Simulation summary

an O vacancy near the interface of amorphous HfO2 on amorphous InGa3Zn2O8, 6.3 Å into the amorphous InGa3Zn2O8 from interface 1, at a site bonded to 2 Ga + 1 In | r2SCAN (remark: one site in one model; a metastable level in HSE06; the glass itself may hold the carrier; the same calculation in HSE06 missed its lab check) | E(+1/0) − E_V, with E_V of amorphous InGa3Zn2O8: 0.59 eV
an O vacancy with added N near the interface of amorphous Al2O3 on amorphous InGa3Zn2O8, 2.6 Å into the amorphous InGa3Zn2O8 from interface 1 | HSE06 (remark: one site in one model; the glass itself may hold the carrier; this method missed its lab check) | E(+1/-1) − E_V, with E_V of amorphous InGa3Zn2O8: 2.43 eV